DFT results

Crystal, Space group, System, Theory, Remark, Result
InGaS2, P6_3mc, -, RPBE+D3, -, calculated band gap E_g 0.93 eV
RbCu3S2, C2/m, -, DFT (PBEsol), -, E_form -0.50 eV per atom
WMoO6, Pmc2_1, -, rev-vdW-DF2, -, longest O–neighbour distance in the first coordination sphere 2.037 Å
PbZr3O4F6, Fm-3m, at 8 GPa, HSE06@PBE, -, calculated band gap E_g 4.06 eV
LuGaAl2O6, R3, -, SCAN, -, m_e* 0.38 m_0
CdCl2, -, sheet, HSE06@PBE, -, IP 9.01 eV
Cu2WS2Se2, P2, +3% uniaxial strain along [010], B3LYP, -, calculated lowest direct band-gap energy E_dir 2.751 eV
LiZnAlF6, P312, -, PW91, -, atomic volume 10.5 Å^3/atom
LiHTa2O6, R3, at 20 GPa, r2SCAN meta-GGA, -, calculated band gap E_g 3.95 eV
Cu2InGaO4, P-3m1, -, r²SCAN+D3(BJ), -, modulus of rigidity (Hill average) 46.83 GPa; isotropic Young's modulus in the Voigt–Reuss–Hill (VRH) scheme 127.7 GPa; elastic stiffness constant C11 205.8 GPa; elastic stiffness constant C12 93.01 GPa; elastic stiffness constant C13 114.2 GPa
Ga4TeSe2S, P3m1, "-3.6% biaxial strain in the (0001) plane, other dimensions held", DFT-LDA, doubtful: the gap is so narrow that the bands may be crossed or inverted, calculated band gap E_g 0.13 eV
Ag2PbO2 (silver plumbite), C2/c, -, revPBE, -, calculated lowest direct band-gap energy E_dir 1.717 eV
BaSrTi2O6, Fm-3m, -, WC, -, atomic volume 12.2 Å^3/atom
Mn2PdZn, P4/mmm, -, revTPSS, not the ground state, net spin moment 2.01 μB per atom
Sm2Fe5Co12C, C2/m, -, DFT (PBE), -, E_form -0.06 eV per atom
SiSn, P3m1, (0001) plane strained biaxially by -1.5%, DFT (PBE), doubtful: the gap is so narrow that the bands may be inverted, m_e* 0.16 m_0